Calculated properties

compound	system	functional	remark	result
layer-ordered wurtzite AlN with all dopants in every second basal plane (Mg on 25% and Zr on 25% of all cation sites)	σ = 0, Al₂₄Mg₁₂Zr₁₂N₄₈ supercell	PBEsol	the same calculation in HSE06 missed its lab check	calculated band gap (counting any defect levels) 1.21 eV
wurtzite GaN alloyed with Lu at 33.3% of the cation sites	(0001) thin film, +3% epitaxial strain, one Ga₃₂Lu₁₆N₄₈ SQS supercell, lowest unconstrained path found for ferroelectric switching of 48 f.u.	HSE06 on r²SCAN+rVV10 geometries	-	calculated band gap (at the transition state) 2.54 eV
polar orthorhombic (Pca21) Hf0.5Zr0.5O2 with Ba on 3.12% of the cation sites and W on 3.12% of the cation sites	stress-free, one quasi-random Hf15Zr15BaWO64 cell	HSE06 on r²SCAN+rVV10 geometries	not checked against measurements	calculated band gap (counting any defect levels) 3.68 eV
B1 ZnO with 4 substitutional Be on the Zn sublattice per 16-formula-unit supercell	one special quasirandom structure, stress-free, space group P1	HSE06 on r²SCAN+rVV10 geometries	not checked against measurements; the rock-salt cell is probably only metastable; the rock-salt cell is far from its ideal form; functionals give different forms of the rock-salt cell	calculated band gap 3.08 eV
zinc blende AlN with Mg on 37.5% of the cation sites and Mo on 12.5% of the cation sites	stress-free, one quasi-random Al24Mg18Mo6N48 cell	HSE06 on r²SCAN+rVV10 geometries	this method missed its lab check	calculated band gap (counting any defect levels) 1.20 eV
tetragonal P42/nmc Hf₀.₅Zr₀.₅O₂ with Ge and Ce substituting 6.25% and 6.25% of the cations, respectively	no applied stress, one SQS realization with cell contents Hf₁₄Zr₁₄Ge₂Ce₂O₆₄	HSE06	not checked against measurements	calculated band gap (counting any defect levels) 4.18 eV
SnSSe (S-Sn-Se from the bottom) on SnS₂ bilayer with the SnS₂ layer on AbC and the SnSSe layer on BcA sites	site order bottom to top, uppercase = anion, coherently strained layers	HSE06 on r²SCAN+rVV10 geometries	not checked against measurements	calculated band gap 1.50 eV
CuInP₂S₆-type CuAlP₂Se₆ monolayer	up-polarized, optimized from a polar initial structure	HSE06 on r²SCAN+rVV10 geometries	not checked against measurements; another form is lower than the polar one	calculated band gap 2.41 eV
Ge-doped tetragonal Hf₀.₇₅Zr₀.₂₅O₂ (P42/nmc) with 6.25% of the cation sites substituted	no applied stress, one SQS realization with cell contents Hf₂₃Zr₇Ge₂O₆₄	PBEsol	not checked against measurements	calculated band gap (counting any defect levels) 4.19 eV
a 4-layer stack of WSi2N4 in AbBcBbA CaAbAaC AbBcBbA BcCaCcB stacking	sites lettered from the bottom, anions in capitals	rev-vdW-DF2 with spin-orbit coupling	not checked against measurements	calculated band gap 1.74 eV
aluminum-doped wurtzite Zn₀.₆₇Mg₀.₃₃O (12.5% of the cation sites) with 6.25% compensating cation vacancies	stress-free, single Zn₂₃Mg₁₆Al₆O₄₈ special quasirandom structure, lowest-barrier path found without constraints for polarization reversal in 48 formula units	HSE06 on r²SCAN+rVV10 geometries	-	calculated band gap (at the transition state) 3.45 eV
rock salt ZnO with Mn on 25% of the cation sites	stress-free, one quasi-random Zn36Mn12O48 cell	HSE06 on r²SCAN+rVV10 geometries	this method missed its lab check; a structure has almost no gap, so the k-mesh may be too coarse	calculated band gap (counting any defect levels) 1.02 eV